low quartz (SiO2), Al_Si–Ge_Si complex, charge -1, atom: Ge with 4 O at 1.70 to 1.76 Å, part of the defect
functional: HSE06 ΔSCF on r2SCAN geometries
remark: such values missed their lab check
Ge 2p core-level binding energy shift relative to substitutional Ge on the Si site in charge state 0: -1.32 eV

β-phase ZrF4(100), reaction Zr(THF)* + THF(g) → Zr(THF)2* at a top Zr atom (originally bonded to 6 F), 1.54 nm² cell
functional: RPBE//r2SCAN+rVV10
remark: not checked against measurements
reaction energy of the ligand's uptake: 0.41 eV

a free-standing (100) film of 8 cation layers cut from rock salt (Fm-3m) MgO, 2×2 cell, with 2 NH3 taken up on each face per 35 Å² cell
functional: r2SCAN+rVV10
remark: not checked against measurements
vertical distance from cation layer 1 to cation layer 2, counted from the surface and averaged over the upper and lower faces: 2.080 angstrom
vertical distance from cation layer 2 to cation layer 3, counted from the surface and averaged over the upper and lower faces: 2.099 angstrom
vertical distance from cation layer 3 to cation layer 4, counted from the surface and averaged over the upper and lower faces: 2.093 angstrom
vertical distance from cation layer 4 to cation layer 5, counted from the surface and averaged over the upper and lower faces: 2.096 angstrom

the reaction CH2C(CH2)OH* → CH2C(CH)OH* + H* on Ir(111)
functional: rev-vdW-DF2
remark: this method missed its lab check
Ea from the adsorbed reactant: 0.58 eV